a mean-field microkinetic model on optB88-vdW//rev-vdW-DF2 (worse than guessing on published processes) predicts that Co(CH<sub>2</sub>CHCH<sub>2</sub>)(CO)<sub>3</sub>/SiH<sub>3</sub>CH<sub>3</sub> thermal ALD of CoSi (Co(CH<sub>2</sub>CHCH<sub>2</sub>)(CO)<sub>3</sub> dosed first) on Co/Si-terminated CoSi(100) (doses: 10 Pa for 2 s then 100 Pa for 10 s, with 5 s purges) (remark: this model missed its lab check; growth from the precursor alone may be false; the model has no sink for the precursor's carbon, so any that stays limits growth; no growth of CoSi, with solid C favoured; that may be false, as this functional puts deposition too far uphill; not yet steady) has a net Co growth per cycle at 100 °C of 0.030 atoms/nm² and a net Si growth per cycle at 100 °C of 0.061 atoms/nm². a mean-field microkinetic model on RPBE//rev-vdW-DF2 (worse than guessing on published processes) gives thermal ALD of CoSi<sub>2</sub> on Si-terminated CoSi<sub>2</sub>(111) using Co<sub>2</sub>(CO)<sub>8</sub> and then SiH<sub>3</sub>CH<sub>3</sub> (doses: 10 Pa for 2 s then 100 Pa for 10 s, with 5 s purges) (remark: this model missed its lab check; growth from the precursor alone may be false; the model has no sink for the precursor's carbon, so any that stays limits growth; saturation is unsure, as dense layers rebuild the surface; unlimited, CVD-like growth from an endless supply of gas, off the film's composition, with solid C favoured) a net Co growth per cycle at 400 °C of 7.8 atoms/nm² and a net Si growth per cycle at 400 °C of 0.25 atoms/nm².